Calculated properties

formula; space group; case; experiment; functional; remark; surface energy [J/m²]
NaAlSbAs3; Pnma; (103) surface; -; r²SCAN+rVV10; -; 0.73
CsTaI6; C2/c; (111) surface; -; r²SCAN+rVV10; -; 0.15
Bi2Se3; Fddd; (100) surface; -; r²SCAN+rVV10; -; 0.33
LiCuFeSnS4; I-4, tetragonal; (123) slab; -; r2SCAN; may be polar; 0.49
Li2Ca3Pr3Zn4; P4/mmm; (001) surface; -; r2SCAN; -; 0.46
Pt6HfO8 (platinum hafnium oxide); Fm-3m, cubic; (111) slab; -; r2SCAN; -; 1.47
V2MoN3; P-6m2; (10-10) surface; -; r2SCAN; -; 2.65
Al3BS6; Pc, monoclinic; (10-1) slab; -; r2SCAN; -; 0.40
Cs2ZrO3; Cmcm; (100) surface; -; r²SCAN+rVV10; -; 0.46
LiMg2SbP; Cmcm; (112) surface; -; LDA; -; 0.56
Sr2Ta2O7; Fd-3m; (111) surface; -; r2SCAN; may be polar; 2.02
PbSb2O6-type calcium metaantimonate; P-31m, trigonal; (2-1-12) slab; -; r2SCAN; -; 1.16
intermetallic Co3Ir; P63/mmc, hexagonal; (0001) slab; -; r2SCAN; -; 2.17
Tm5Pb3Ge (thulium lead germanide); P63/mcm, hexagonal; (11-22) slab; -; PBEsol; -; 1.14
intermetallic Pd2Be17; P-6m2, hexagonal; (10-10) slab; -; r2SCAN; -; 1.80
rhodonite (MnSiO3); P-1; (01-1) surface; -; r²SCAN+U; -; 0.68
Th3Sb4 (thorium antimonide); I-43d, cubic; (611) slab; -; r2SCAN; may be polar; 1.00
intermetallic Rh6Sn5Bi; P21/m, monoclinic; (010) slab; -; r2SCAN; -; 1.37
zirconium monosilicide; I41/amd, tetragonal; (112) slab; -; r2SCAN; -; 1.58
Cs2RbBiTe3 (cesium rubidium bismuth telluride); P213, cubic; (210) slab; -; r²SCAN+rVV10; -; 0.27
PZT 50/50; P4mm, tetragonal; (110) slab; -; r2SCAN; -; 0.94
NaCu2SiS2F3; P2; (10-2) surface; -; r2SCAN; -; 0.39
MnFeNi2B3 (manganese iron nickel boride); Pnma, orthorhombic; (102) slab; -; r2SCAN; -; 2.64
Ta3BC2; P-3m1; (01-12) surface; -; r2SCAN; -; 1.74
TiSnCl6 (titanium tin chloride); R-3, rhombohedral; (01-12) slab; -; r²SCAN+rVV10; -; 0.17
stishovite (silica); P42/mnm, tetragonal; (100) slab; SiO2 (amorphous): mean surface energy 0.259 J/m² (296 K, surface in air, HF solution calorimetry); r2SCAN; -; 1.34
intermetallic V2Mn5Co2Al3; Immm, orthorhombic; (312) slab; -; r2SCAN; -; 2.10
Ag2Mg5Cd3I18 (silver magnesium cadmium iodide); P1, triclinic; (001) slab; -; r²SCAN+rVV10; -; 0.13
MgZn4InGaO8; R3m, rhombohedral; (10-11) slab; -; r2SCAN; -; 1.13
Cd4SeS3; I-42m; (110) surface; -; r2SCAN; -; 0.44
RbKCdSn; Pmmn; (010) surface; -; r2SCAN; -; 0.22
intermetallic Ta2NbRe2; I4/mmm, tetragonal; (001) slab; -; r2SCAN; -; 3.56